DFT results

thermal ALD of CoSi2 on Si-terminated CoSi2(111) from Co(EtCp)2, then SiH4, doses: 10 Pa for 2 s then 100 Pa for 10 s, with 5 s purges / a mean-field microkinetic model on r2SCAN+rVV10//rev-vdW-DF2 (worse than guessing on published processes) (remark: this model missed its lab check; growth from the precursor alone may be false; the model has no sink for the precursor's carbon, so any that stays limits growth; no growth of CoSi2, with solid SiC favoured; that may be false, as this functional puts deposition too far uphill) / net Co growth per cycle (100 °C): 0.00 atoms/nm² / net Si growth per cycle (100 °C): 0.00 atoms/nm² / net Co growth per cycle (200 °C): 0.00 atoms/nm² / net Si growth per cycle (200 °C): 0.00 atoms/nm² / net Co growth per cycle (300 °C): 0.00 atoms/nm² / net Si growth per cycle (300 °C): 0.00 atoms/nm²
H_i in a-In-Ga-Zn-O (In:Ga:Zn = 4:1:1), charge +1, as a hydroxyl whose O is bonded to In at 2.12 Å, In at 2.21 Å, Zn at 2.36 Å, with the next O 1.81 Å from H / r2SCAN (remark: a learned potential made the glass; this method's wavenumbers just missed their lab check) / harmonic O-H stretch wavenumber: 3369 cm-1 / O-H bond length: 0.984 Å / Bader charge of H: 0.61 e
a-GeO2, reaction Ge-O + H2O → Ge-OH + H-O of one molecule with one Ge-O bond, at one 1.77 Å bond picked for a low transition state and for a low product, with the attacked Ge bonded to 4 O, and the leaving O to 2 Ge at an angle of 114° to the bond / r2SCAN+rVV10 (remark: a learned potential made the glass) / zero-point correction to the energy of the molecule beside the bond before it reacts (relative to the free gas and the empty glass): 0.13 eV / zero-point correction to the transition-state energy (relative to the free gas and the empty glass): 0.01 eV / zero-point correction to the reaction energy (from the free gas and the empty glass): 0.11 eV
monoclinic hafnia, substitutional C on the O site complexed with substitutional Ta on the Hf site, charge -1, at a 4-fold site of O, C1 symmetry, local vibrational mode: the only one, mainly a stretch of Ta-C / r2SCAN / share of the mode's kinetic energy (on the defect's C): 0.84
bare TiN(100) following bromine adsorption, 16.8 × 10¹⁴ cm⁻² Br added, 0.71 nm² cell / r2SCAN+rVV10 (remark: a rebuilt layer, which a real surface needn't reach; the slab may be too thin) / work function: 5.26 eV / change in work function from the unmodified surface: 2.46 eV
low-density a-InGaZnO4 model with ρ = 4.75 g·cm⁻³, O atom (bonded to 1 Ga and 2 Zn at 1.76 to 1.97 Å), defect-free, quenched sample 5 / r2SCAN with semicore states (remark: such values missed their lab check; a learned potential made the glass; the sign means little, as η is near 1) / quadrupole coupling C_Q of ¹⁷O: 4.69 MHz
wurtzite gallium nitride, Ni at an interstitial site, charge +1, spin 1/2, about Cs symmetry, nucleus: N with 4 Ga at 1.94 to 2.07 Å and 1 Ni at 1.98 Å, 1.98 Å from the atom with the most spin, mean of 2 alike / DD-PBE0 on HSE06 geometries / isotropic ¹⁴N hyperfine coupling a: 6.52 MHz / axial ¹⁴N hyperfine coupling b (A∥ = a + 2b): 2.20 MHz / quadrupole coupling eQVzz/h of ¹⁴N: 0.91 MHz / net spin on the atom (in its Voronoi cell): 0.030 electrons
the gas-phase oxidative addition NbCp(CO)3 + SiH4 → NbH(SiH3)Cp(CO)3 / PBE0-D3(BJ)//ωB97X-D3(BJ) (remark: the same calculation in ωB97M-V missed its lab check on transition metals' reaction enthalpies) / reaction enthalpy at 298 K: -111.6 kJ/mol
non-crystalline Ga-Zn oxide of metal composition Ga:Zn = 1:5, Zn atom (bonded to 4 O; 3.72 Å from the defect) at interstitial H (charge -1; as a hydroxyl; nearest metals Zn at 2.4 Å, Zn at 2.4 Å, Zn at 2.6 Å, Zn at 2.6 Å and Zn at 2.7 Å) / LAK on r2SCAN geometries (remark: such values missed their lab check; a learned potential made the glass; metals trap two of the electrons, and in HSE06 such forms are almost never as stable as charge +1; includes a lasting rearrangement of the glass) / quadrupole coupling C_Q of ⁶⁷Zn: -13.0 MHz
Si-N bond breaking by H2O (aqueous, Si3N4 cluster model Si(NHSiH3)2(NH2)-NH2), 3 further explicit waters, in pure water, associative path / ωB97M-V/C-PCM//B3LYP-D4 (remark: this method missed its lab check; the change with temperature is unreliable; ωB97M-V's Si-N barriers are far below those from measured etch rates) / log10 of the Eyring rate per bond in s⁻¹ (80 °C, in pure water): -1.1 / log10 of the Eyring rate per bond in s⁻¹ (160 °C, in pure water): -0.1
Fd-3m Si_(1−x)Te_x with x = 1.85% (9.2×10²⁰ substitutional Te atoms per cm³), periodic array of neutral dopants, at the undoped r2SCAN lattice / r2SCAN (remark: not checked against measurements) / change from spin-orbit coupling in the Fermi level's depth in the band (undoped host with as many electrons in rigid bands): 0.000 eV
Mg at the (10-12)[1-210] symmetric tilt grain boundary in hcp Ru, substituting for Ru, 5.84 solute atoms per nm² / LAK + Landauer transport (remark: the same calculation in r2SCAN missed its lab check on pure metals' clean boundaries; may not be converged) / specific resistance added to the clean boundary's: 0.349 fΩ m² / specific resistance: 0.899 fΩ m² / mean electron reflection probability: 61.1 % / Landauer conductance per area: 0.6799 ×10¹⁵ S/m²
Cu2O(100) with 5.6 bridging OH per 100 Å² (model for the native oxide on copper), reaction Ru(EtCp)2 → C14H17Ru* + H* (by C-H scission, and then H2O leaves to the gas; Ru(EtCp)2 = bis(ethylcyclopentadienyl)ruthenium) at a full inhibitor layer of acetylacetone (enol) (bound by Hacac + OH* → C5H7O2* + H2O; 2.8 per nm²), 1.43 nm² cell / HSE06-D3(BJ)//r2SCAN+rVV10 (remark: not checked against measurements) / transition-state energy (relative to the separated reactants): 2.22 eV / activation barrier (from the adsorbed state): 2.91 eV / shift of the transition-state energy by the inhibitor (inhibited less uninhibited surface, each at its best site): 1.78 eV / reaction energy (from the separated reactants to the adsorbed products): 1.70 eV / reaction energy (from the separated reactants to the separated products): 3.35 eV
copper dialuminide in I4/mcm, No. 140, pair of C atoms occupying interstitial sites, θ phase structure, 96-site supercell, 3.21 Å apart, sharing 2 host neighbours, each C beside 5 Al / RPBE on rescaled r2SCAN geometries (remark: not checked against measurements) / binding energy (positive if they attract): 0.402 eV
adsorbate-free Ir(111), surface Ir atom (bonded to 9 Ir, and to Ru of the adsorbate; level with the adsorbate-free surface's top heavy atom) beside intact adsorbed RuCp2, coverage 0.98 per nm² / RPBE ΔSCF on r2SCAN+rVV10 geometries (remark: its lab check passed, but had no case like this; partly dissociated, with a bond stretched by over 18%; at best metastable, as a reacted form is lower) / core-level Ir 4f7/2 binding energy (from the Fermi level, calibrated to one measured line): 60.41 eV / core-level Ir 4f7/2 binding-energy shift (relative to the substrate's own line): -0.40 eV
zinc-blende InP in F-43m, Nb on In's site, charge +2, no free-carrier scattering, 1e20 defects/cm³ / HSE06 (partly with r2SCAN force constants) + T-matrix and Boltzmann transport (remark: the same calculation in r2SCAN missed its lab check on dopants that give free carriers; from a small supercell, whose images affect the defect strongly) / mean phonon-defect scattering rate from the mass change alone (0.5 THz): 0.0017 ns⁻¹ / mean phonon-defect scattering rate from the mass change alone (1 THz): 0.035 ns⁻¹ / mean phonon-defect scattering rate from the mass change alone (1.5 THz): 0.32 ns⁻¹ / mean phonon-defect scattering rate from the mass change alone (2 THz): 2.6 ns⁻¹ / mean phonon-defect scattering rate from the mass change alone (3 THz): 8.3 ns⁻¹
diniobium nitride in P-31m, No. 162, Si impurity, rich limits set by the pure elements or spontaneous vacancies, ignoring other compounds / PBEsol on r2SCAN geometries (remark: not checked against measurements; a lower, disordered structure isn't counted; this route is in doubt) / equilibrium activation energy of diffusion as an interstitial, from its most stable site (Nb-rich): 3.83 eV / equilibrium activation energy of diffusion as an interstitial, from its most stable site (N-rich): 4.53 eV
hydroxylated α-cristobalite SiO2(101) (single silanols, 4.9 OH/nm²), C atom (in C2H6InO3; bonded to 3 H and In) of the adsorbed product of the step O-InMe2* + O3 → O-InMe(OOOMe)* (earlier: InMe3 binds at O-H and loses Me as CH4), coverage 0.61 per nm² / r2SCAN ΔSCF on r2SCAN+rVV10 geometries (remark: its lab check passed, but had no case like this; the product may have lower forms) / core-level C 1s binding energy (from the vacuum level of the adsorbate-free surface, calibrated to one measured line): 289.90 eV
the gas-phase ion-pair formation e⁻ + AlMe2(acac) → AlMe(acac)⁺ + CH3⁻ + e⁻, acac: acetylacetonato / PBE0-D3(BJ)//ωB97X-D3(BJ) (remark: not checked against measurements) / thermochemical threshold energy at 0 K: 8.64 eV
N(Si)2 dangling-bond defect near the Si(001)/Si4O5N2 interface, 3.7 Å into the amorphous Si4O5N2 from interface 2 / TASK (remark: one site in one model; one charge is only metastable; the same calculation in HSE06 missed its lab check) / transition level above valence band of Si (0/-1): -0.59 eV
CH3CH(CH3)NC(CH3)N adsorbed on Cu(111) / rev-vdW-DF2 / shortest bond from adsorbate N to surface Cu: 1.94 Å / longest C-C bond length within the adsorbate: 1.53 Å / longest C-N bond length within the adsorbate: 1.47 Å
BF adsorbate on Pt(111) / rev-vdW-DF2 / net Bader charge on the adsorbate: 0.44 e / work function change on adsorption (one adsorbate per 1.29 nm²): 0.10 eV / highest harmonic wavenumber of the adsorbate: 1282 cm-1
Nb(CH3)2Cl2* dissociation to Nb(CH3)Cl2* + CH3* on NbSi2(10-12)-Si / RPBE//rev-vdW-DF2 (remark: this method puts whole depositions too far uphill; the surface itself rearranges) / reaction energy (each species adsorbed separately): -1.37 eV
hydroxylated (0001) surface of wurtzite ZnO with 5.6 bridging OH groups per nm², surface Zn atom (bonded to 4 O, and to O of the adsorbate; 1.1 Å below the adsorbate-free surface's top heavy atom) beside the adsorbed product of the step OH* + CF3COOH → O2CCF3* + H2O, coverage 0.92 per nm² / r2SCAN on r2SCAN+rVV10 geometries (remark: the slab has an unscreened polarization field; the product may have lower forms) / Bader charge of Zn (ground state): 1.34 e / Bader charge of Zn (with the core hole, counting its charge): 1.92 e